Simulation summary

reaction Mo((CH3)3CN)2Cl2(g) + 2/3 BH3(g) → Mo(s) + 2 CH3C(CH2)CH3(g) + 2/3 BCl3(g) + 2 H2(g) + N2(g)
functional: RPBE//rev-vdW-DF2
remark: this method missed its lab check, putting depositions too far uphill
electronic reaction energy: 0.70 eV
reaction free energy with each gas at 1 bar (200 °C): -2.47 eV
reaction free energy with each gas at 1 bar (300 °C): -3.03 eV
reaction free energy with each gas at 1 bar (400 °C): -3.60 eV

clean Ru(0001) surface, reaction CHO2* + H2O → HCOOH + OH* at a full inhibitor layer of HCOOH (bound by HCOOH → CHO2* + ½ H2; 7.6 per nm²), simulation cell cross-section 1.57 nm²
functional: optB88-vdW//r²SCAN+rVV10
remark: r2SCAN+rVV10 missed its lab check on layers' densities and losses
activation barrier (from the adsorbed state): 1.82 eV
transition-state energy (relative to the separated reactants): 0.98 eV

gaseous IrF3Cl, name: chlorotrifluoroiridium
functional: ωB97M-V//ωB97X-D3(BJ)
Ir 5d share of the orbital emptied by vertical ionization: 75 %
Ir 6s share of the orbital emptied by vertical ionization: 18 %
F 2p share of the orbital emptied by vertical ionization: 5 %
root-mean-square radius of the orbital emptied by vertical ionization: 1.2 Å

low-density non-crystalline InGaZnO₄ (mass density 4.75 g/cm³), O atom (neighbours Ga at 1.83 Å (which has 4 O), Zn at 1.98 Å (4 O), In at 2.09 Å (5 O)), defect-free, melt-quenched sample 7
functional: r2SCAN meta-GGA
remark: not checked against measurements; a learned potential made the glass
initial-state O 1s binding-energy shift (relative to its element's mean in the defect-free film): -0.03 eV

isolated Ir adatom on Cu(110) under 1.5% biaxial tensile strain
functional: transition-state theory on PBEsol with r²SCAN+rVV10's prefactor
remark: not checked against measurements; the adatom is metastable, as it's lower once it enters or rearranges the surface; the prefactor is assumed, and may be tenfold off
rate per path of exchange with a surface atom (25 °C): 7.6e+06 s⁻¹
rate per path of exchange with a surface atom (100 °C): 9.3e+07 s⁻¹
rate per path of exchange with a surface atom (250 °C): 1.6e+09 s⁻¹
rate per path of exchange with a surface atom (400 °C): 8e+09 s⁻¹

dissociation of adsorbed Ir(CH₂CHCH₂)₂ into adsorbed Ir(CH₂CHCH₂)(CH₂CCH₂) and H on Ir(111)
functional: RPBE//rev-vdW-DF2
remark: the barrier may be far too high, as the path may not begin at the reactant's lowest pose
activation barrier from the adsorbed reactant: 0.43 eV

gaseous NbF4, name: niobium tetrafluoride
functional: binary-encounter-Bethe (BEB) theory on Hartree-Fock orbitals with an ωB97M-V threshold
remark: not checked against measurements; Hartree-Fock's electronic state may differ from DFT's
total electron-impact ionization cross section at 70 eV: 6.49 Å²
total electron-impact ionization cross section at 100 eV: 7.12 Å²
total electron-impact ionization cross section at 200 eV: 6.71 Å²
total electron-impact ionization cross section at 500 eV: 4.52 Å²
total electron-impact ionization cross section at 1000 eV: 2.90 Å²

Lu₄NiGa₁₂ (Im3̄m), r2SCAN-optimized geometry
functional: r²SCAN+SOC + Boltzmann transport with a constant relaxation time
remark: the same calculation in r2SCAN missed its lab check on Hall coefficients for a constant mean free path; the mean Hall coefficient's sign depends on the scattering that is assumed
ordinary weak-field Hall coefficient at 295 K (negative if electron-like): -5.70 ×10⁻¹⁰ m³/C

amorphous indium-zinc oxide (1:5 In:Zn), O atom (bonded to 4 Zn; 3.89 Å from the defect) at interstitial H (charge -1; as H on metal; nearest metals Zn at 1.6 Å, Zn at 1.7 Å, Zn at 2.7 Å, Zn at 2.7 Å and Zn at 2.8 Å)
functional: LAK on r²SCAN geometries
remark: such values missed their lab check; a learned potential made the glass; usually not the lowest form at this charge
quadrupole coupling C_Q of ¹⁷O: 2.52 MHz

the reaction SiCl4* → SiCl3* + Cl* on Si-terminated TiSi(210) (axes b < c < a)
functional: RPBE//rev-vdW-DF2
remark: not checked against measurements
reaction energy (each species adsorbed separately): -1.22 eV

aqueous reaction with reactants S(O)₂(OH)(OOH) and SiH₂(SiH₃)₂ and products H₂SO₄ and SiH(OH)(SiH₃)₂, purely implicit solvation in pure water, undissociated molecules at 1 M
functional: r²SCAN-D4/SMD//B3LYP-D4
remark: checked against only a few measurements
Gibbs energy of reaction at 25 °C: -409.7 kJ/mol

gas-phase reaction IrF5 → IrF4 + F
functional: a collision-limit estimate on CCSD(T)//PBE0-D3(BJ) with Lindemann falloff
remark: not checked against measurements
log10 of an upper bound on the rate constant in s⁻¹ (300 °C, in 100 Pa of N2): -0.1

bilayer of H-WSTe (Te-W-S from the bottom) on MoSe2 in AbA BcB stacking, stacking sequence read from the bottom up, capital letters denote anions, lattice-matched by strain
functional: rev-vdW-DF2
remark: not checked against measurements; sensitive to the choice of valence shells
interlayer spacing between the facing atomic planes: 3.391 Å

NH₂/NH-terminated a-Si₃N₄ after NH₂ → Br exchange at 0.9 sites/nm² (rearranged structure), 1.16 nm^2 surface supercell
functional: r²SCAN+rVV10
remark: one patch of a glass that a learned potential made
number of broken back bonds in the cell: 0.0

bare W(110) vs. amorphous Si₃N₄, NH₂ and NH densities 4.3 and 4.3 nm⁻², initial uptake of methoxo(methyl)bis(methylcyclopentadienyl)hafnium after the inhibitor acetylacetone (enol) (100 Pa; a full layer wherever it stays), precursor partial pressure 10 Pa
functional: transition-state theory on r²SCAN+rVV10 (no better than guessing on published processes)
remark: this method missed its lab check on sticking probabilities; first steps on ideal surfaces, not a film's selectivity; one patch of a glass that a learned potential made; the slab has a lower form; this approach missed its lab check on selectivity; uptake on W(110) may be too high
log10 of the uptake rate on W(110) over that on Si3N4 (150 °C): -9.3
log10 of the uptake rate on W(110) over that on Si3N4 (250 °C): -7.4
log10 of the uptake rate on W(110) over that on Si3N4 (350 °C): -6.1

CuAl₂ (I4/mcm), freestanding 2.83-nm-thick (110)-oriented thin film, 27 atomic planes, both surfaces ending in Al 0.77 Å above the adjacent Cu plane as cut
functional: r2SCAN meta-GGA
relaxed interlayer spacing (layers 1 and 2 from the top): 0.488 Å
relaxed interlayer spacing (layers 2 and 3 from the top): 0.707 Å
relaxed interlayer spacing (layers 3 and 4 from the top): 1.405 Å